Computed values

Task: estimate the SCAN result for trigonal Pt2Al3 [P-3m1] (uniaxial strain ε = +2.4% along [0001]).
Answer: density of states within about 0.2 eV of the Fermi level 0.163 states/eV per atom

Q: What does PBEsol give for rhombohedral KScSeTe [R3m]?
A: The calculated smallest direct gap is 1.343 eV.

Task: estimate the HSEsol result for trigonal Pd2In3 [P-3m1].
Answer: calculated band gap 0.00 eV

Task: estimate the MACE-MPA-0 (machine-learned potential) result for AuCu3-type UIn3 (remark: not the ground state).
Answer: longitudinal speed of sound in a polycrystal 3.553 km/s, transverse speed of sound in a polycrystal 2.087 km/s and elastic Debye temperature 235.3 K
Experimentally, UIn3 (Pm-3m) has a Debye temperature of 174 K (AuCu3 type, powder, 0 K, calorimetric, approximate, not corrected for antiferromagnetic contribution, low-temperature specific heat).